Computed values

| Formula | Space group | Case | observed | Functional | Remark | Result |
|---|---|---|---|---|---|---|
| ScNb4C4N | P3m1 | - | - | r2SCAN meta-GGA | - | B0 285 GPa |
| Sr₂TiTa₂WO₁₂ | P3, no. 143 | - | - | HSE06 hybrid DFT | - | magnetic moment per atom 0.00 Bohr magnetons per atom |
| ScTiPd₆ | Fm3̄m, no. 225 | (100) face | - | r2SCAN meta-GGA | - | E_surf 1.97 J m⁻² |
| GaSn₇ | P4̄3m, no. 215 | (310) face | - | r2SCAN meta-GGA | - | E_surf 0.66 J m⁻² |
| HgZnGa₄O₈ | F4̄3m, no. 216 | temperature: 300, bands: hse06, carriers: electrons, doping: 19 | - | AMSET (r2SCAN's bands fitted to HSE06's, with spin-orbit coupling) | - | AMSET-calculated electron mobility μe at 300 K 246 cm²/Vs; AMSET electron mobility along the second-best axis at 300 K 246 cm²/Vs; POP share of the total electron scattering rate at 300 K (pure crystal) 91 %; polar optical phonon scattering rate of electrons in the pure crystal at 300 K 26.2 per ps; μe (n = 10¹⁹ cm⁻³, 300 K, AMSET) 181 cm²/Vs; electron conductivity σn at 300 K (10¹⁹ electrons/cm³, AMSET) 290 S/cm |
| K₂CdSnTeSeS₂ | Cm, no. 8 | - | - | HSE06 hybrid DFT | - | atomic volume 29.8 Å³ per atom |
| lutetia (Lu₂O₃) | Pbcn, no. 60 | (001) face | - | r2SCAN meta-GGA | - | E_surf 1.50 J m⁻² |
| beryllium chloride (BeCl₂) | P4₂/nmc, no. 137 | temperature: 300 | - | Boltzmann equation in PET-MAD, on a structure that the potential relaxed and DFT didn't | - | ratio of coherences' conductivity κC to total lattice thermal conductivity at 300 K (Boltzmann equation, machine-learned force field) 3.00 %; fraction of the scattering of heat-carrying phonons arising from four-phonon (4ph) processes at 300 K in a Boltzmann transport calculation with a machine learning interatomic potential (MLIP) 7.0 %; MLIP-BTE mean free path Λ50 at 50% thermal conductivity accumulation at 300 K 25.8 nm; lattice thermal conductivity κa at 300 K (Boltzmann transport, ML potential) 28.42 W m⁻¹ K⁻¹; bb component of the lattice thermal conductivity tensor at 300 K (BTE with MLIP force constants) 28.42 W m⁻¹ K⁻¹; phonon thermal conductivity along the c axis at 300 K from the BTE with an ML potential 0.51 W m⁻¹ K⁻¹ |
| Hg₅Bi₂ | R3̄m, no. 166 | (112̄6) face | - | r2SCAN+rVV10 | perhaps lowered by a distortion | E_surf 0.42 J m⁻² |
| Co₃Ni₃CuSi₁₄ | R3, no. 146 | - | - | r2SCAN meta-GGA | - | elastic shear modulus 84 GPa; E 218 GPa |
| Li6LaSb3 | R-3m | temperature: 900, bands: hse06, carriers: electrons, doping: 19 | - | phonons at Γ and the response to a field (r2SCAN) | - | static dielectric constant εs (AMSET input) 24.8; effective energy of the polar optical phonons 26 meV |
| TiWC₂ | P6₃/mmc, no. 194 | (101̄2) face | - | r2SCAN meta-GGA | - | E_surf 2.83 J m⁻² |
| RbKAs | R3̄m, no. 166 | - | - | r2SCAN meta-GGA | - | magnetic moment per atom 0.00 Bohr magnetons per atom |
| LaAsSe | Pnma, no. 62 | temperature: 300 | - | r2SCAN+rVV10 | - | κL along the highest-κ direction at 300 K (r2SCAN, BTE) 5.78 W m⁻¹ K⁻¹; isotopically pure average lattice thermal conductivity at 300 K (r2SCAN, BTE) 4.58 W m⁻¹ K⁻¹; r2SCAN BTE 4ph share of heat-carrying phonon scattering at T = 300 K 6.4 %; thermal-conductivity-weighted median phonon mean free path at 300 K from r2SCAN BTE calculations 26.2 nm; r2SCAN-BTE κl ∥ a at 300 K 4.63 W m⁻¹ K⁻¹; b-axis κl at T = 300 K obtained by solving the BTE with the r²SCAN functional 5.78 W m⁻¹ K⁻¹ |
| α-cristobalite silicon dioxide | - | - | bulk modulus = 16.4 GPa (α-cristobalite, 298 K, adiabatic, Voigt-Reuss-Hill average) | r2SCAN meta-GGA | - | B0 15 GPa |
| rocksalt scandium monoselenide | - | - | - | GGA-PBEsol | - | electron-phonon resistivity at 300 K 40.7 micro-ohm cm |
| Sr4HgMn2O9 | P321 | (11-20) surface | - | r2SCAN+U | - | E_surf 0.89 J m⁻² |
| V₆IrSi | Pm3̄, no. 200 | (211) face | - | r2SCAN meta-GGA | - | electron work function 4.26 eV |
| TiFeCo4Si2 | P4/mmm | - | - | r2SCAN meta-GGA | - | magnetic moment per atom 1.00 Bohr magnetons per atom |
| ZnGaON | R3m, no. 160 | temperature: 300, grain: 20, mass of: Ga, mass: 100.0 | - | Boltzmann equation in the hybrid HSE06, with Ga's mass set to 100 | - | κl,avg (grain size 20 nm, T = 300 K, BTE/HSE06, mass of one species changed) 11.17 W m⁻¹ K⁻¹ |
| WTc₄Si₃ | I4/mcm, no. 140 | (101) face | - | r2SCAN meta-GGA | - | E_surf 2.13 J m⁻² |
| ordered Ge₀.₇₅Si₀.₂₅S₂ | Cc, no. 9 | (112) face | - | r2SCAN+rVV10 | may be polar | E_surf 0.53 J m⁻² |
| Ti₂GaB₂ | P6̄m2, no. 187 | spin-orbit: if heavy | - | r2SCAN meta-GGA | - | line resistivity at 8 nm linewidth and 300 K (square cross-section, r2SCAN with any spin-orbit coupling correction) 24.9 micro-ohm cm |
| Al₆As₄O₁₅ | C2/c, no. 15 | - | - | r2SCAN meta-GGA | - | heat of formation -2.47 eV atom⁻¹ |
| SrGa₂P₂ | P2/m, no. 10 | - | - | r2SCAN meta-GGA | - | mass density 4.29 g/cm3; signed distance to the hull of all other phases (positive above) -12 meV atom⁻¹; cohesive energy per atom 3.65 eV atom⁻¹ |
| RaMnO₃ | P6₃/mmc, no. 194 | temperature: 300 | - | Boltzmann equation in r2SCAN | without scattering by spins | directionally averaged lattice thermal conductivity κL at 300 K from the r2SCAN phonon BTE 17.80 W m⁻¹ K⁻¹; lowest directional κL at 300 K (r2SCAN) 3.39 W m⁻¹ K⁻¹; lattice thermal conductivity anisotropy κ_max/κ_min at 300 K (r2SCAN) 13.8 |
| half-Heusler niobium iron antimonide | - | - | - | r2SCAN meta-GGA | - | mass density 8.64 g/cm3; signed distance to the hull of all other phases (positive above) -19 meV atom⁻¹; cohesive energy per atom 4.80 eV atom⁻¹ |
| RuAsSe | P2₁/c, no. 14 | - | - | r2SCAN+rVV10 | - | atomic volume 17.6 Å³ per atom |
| Fe7Ni3 | C2/m | - | Fe0.7Ni0.3 (alloy): saturation moment per atom = 2.272 μB (2 K, mean moment, mainly bcc with minor fcc before annealing) | r2SCAN meta-GGA | - | max. atomic moment 2.99 μB; saturation magnetic polarisation Js 2.23 T; magnitude of the spin polarisation P at the Fermi energy 60 %; magnetic energy difference ΔE = E_other − EFM (lowest-energy other order) 77 meV per magnetic atom |
| Sc₂In₂Te₃Se | R3m, no. 160 | - | - | Meep, on r2SCAN | - | extinction ratio of the wire grid at 365 nm 42.2 dB; wire-grid transmission for the passed polarisation at 365 nm 62 % |
| Sr₃SnSe₂S₂ | Cm, no. 8 | start: r²SCAN, carriers: holes | - | G₀W₀@r2SCAN, with spin-orbit coupling where it matters, averaged at 300 K, over all directions | - | average hole effective mass (G0W0) 0.20 m_e |
| FrNb₃O₈ | P2₁/m, no. 11 | temperature: 300 | - | HSE06 hybrid DFT | - | κph at 300 K along the most thermally conductive direction, from the BTE at the HSE06 level 1.22 W m⁻¹ K⁻¹; isotopically pure mean κL at 300 K (HSE06, BTE) 0.89 W m⁻¹ K⁻¹; relative contribution of four-phonon processes to the scattering of heat-carrying modes at 300 K, from the Boltzmann transport equation with HSE06 18.8 %; MFP below which phonons contribute 50% of κ_lat at 300 K (HSE06, BTE) 1.9 nm; HSE06 lattice thermal conductivity in the a direction at 300 K from the phonon BTE 0.39 W m⁻¹ K⁻¹; lattice thermal conductivity along the b axis at 300 K from the Boltzmann transport equation with HSE06 1.05 W m⁻¹ K⁻¹ |